DFT results

DFT (r2SCAN) predicts that Sr$_{2}$CaPd$_{3}$O$_{6}$(111) (Fmmm, orthorhombic) has a surface energy per unit area of 1.0 J m⁻².
DFT (r2SCAN) predicts that Ho$_{5}$Tl$_{2}$Ga(100) (I4/mcm, tetragonal) has a surface energy per unit area of 1.2 J m⁻².
DFT (r2SCAN) predicts that Ta$_{4}$VSi$_{3}$(112) (I4/mcm, tetragonal) has a surface energy per unit area of 2.6 J m⁻².
r2SCAN+rVV10 gives InSb$_{15}$Br$_{48}$(31$\bar{1}$) (Cm, monoclinic) a surface energy per unit area of 0.2 J m⁻².
DFT (PBEsol) gives the (100) surface of ThP (Fm-3m) a surface energy per unit area of 1.0 J m⁻².
r2SCAN+rVV10 predicts that Ta$_{2}$Mo(110) (I4/mmm, tetragonal) has a surface energy per unit area of 3.0 J m⁻².
DFT (r2SCAN) predicts that UPtGa(20$\bar{2}$1) (P$\bar{6}$2m, hexagonal) has a surface energy per unit area of 1.4 J m⁻².
DFT (r2SCAN) gives Ta$_{3}$V$_{7}$Si$_{6}$(111) (Cm, monoclinic) a surface energy per unit area of 2.6 J m⁻².
r2SCAN+rVV10 gives the (001) surface of ZrTi4Be5 (P4/mmm) a surface energy per unit area of 2.7 J m⁻².
r2SCAN+rVV10 gives ordered PtSe$_{0.25}$S$_{0.75}$(104) (P$\bar{4}$m2, tetragonal) (remark: may be polar) a surface energy per unit area of 1.2 J m⁻².
RPBE predicts that PdAsS(100) (P2$_{1}$3, cubic) has a surface energy per unit area of 0.3 J m⁻².
DFT (r2SCAN) gives Ag$_{2}$MgSiSe$_{4}$(101) (I$\bar{4}$2m, tetragonal) a surface energy per unit area of 0.3 J m⁻².